Simulation summary

crystal, space group, method, photon energy at which the direct absorption coefficient reaches 1 μm⁻¹ [eV], calculated onset energy in excess of the band gap Eg [eV], photon energy at which the direct absorption coefficient reaches 10 μm⁻¹ [eV], α at 589 nm (direct transitions only) [per μm], "ideal solar cell efficiency η (thickness L = 0.5 μm, direct absorption) [%]"
triclinic C24H38Si2, No. 2, r²SCAN+rVV10 shifted to the HSE06 gap, 3.65, 0.00, 3.65, 0.00, 0.6
triclinic C16H16Ag2F6N2O6S4, No. 2, r²SCAN+rVV10 shifted to the HSE06 gap, 3.94, 0.02, 5.10, 0.00, 0.1
(C2H6OS)(CH2Cl2), P-1, r²SCAN+rVV10 shifted to the HSE06 gap, 5.60, 0.36, 6.69, 0.00, 0.0
C15H21NO3, P21, r²SCAN+rVV10 shifted to the HSE06 gap, 4.24, 0.00, 4.28, 0.00, 0.0
tetragonal Fr2MoOCl5, No. 107, r²SCAN+U+rVV10 shifted to the HSE06 gap, 3.33, 0.40, 4.32, 0.00, 2.1
rhombohedral Na2TeBr6, No. 148, r²SCAN shifted to the HSE06 gap + spin-orbit coupling, 3.07, 0.13, 3.07, 0.00, 3.6
orthorhombic RaBiO2Br, No. 63, r²SCAN+rVV10 shifted to the HSE06 gap, 4.55, 0.47, 4.93, 0.00, 0.0
orthorhombic LiSi2BO6, No. 72, r²SCAN shifted to the HSE06 gap, 8.82, 1.60, 9.39, 0.00, 0.0
orthorhombic FeAlO3, -, r²SCAN+U shifted to the HSE06 gap, 3.95, 0.31, 4.10, 0.00, 0.1
MgCdS2, C2/m, r²SCAN shifted to the HSE06 gap, 3.23, 0.17, 4.18, 0.00, 2.5
krauskopfite (BaSi2O4(OH)2·2H2O), -, r²SCAN shifted to the HSE06 gap, 7.41, 0.39, 8.55, 0.00, 0.0
Np(SeO3)2, P21/c, r²SCAN shifted to the HSE06 gap, 3.55, 0.08, 5.26, 0.00, 1.1
rhombohedral GaAlO3, No. 155, r²SCAN shifted to the HSE06 gap, 6.19, 0.16, 6.83, 0.00, 0.0
monoclinic KCaBeBr5, No. 15, r²SCAN+rVV10 shifted to the HSE06 gap, 6.02, 0.12, 6.42, 0.00, 0.0
monoclinic CaIn2F8, No. 12, r²SCAN shifted to the HSE06 gap, 6.30, 0.25, 7.20, 0.00, 0.0
tetragonal ScSbO4, No. 109, r²SCAN shifted to the HSE06 gap, 3.92, 0.88, 5.18, 0.00, 0.7